Computed values

1. RbTlI2(10-10) surface (R-3m), 8.7 Å thick layer: N12-SX electron affinity 2.28 eV
2. Tl4ZrTe4(110) surface (C2/m), 12.1 Å thick layer: DFT-LDA electron affinity 3.94 eV
3. MgHgZnTe3 (Cm), (010) surface, 8.9 Å film: DFT (r2SCAN) electron affinity 3.63 eV
4. TlAlPo2 (I4/mcm), (100) surface, 8.6 Å film: SCAN+rVV10 electron affinity 4.69 eV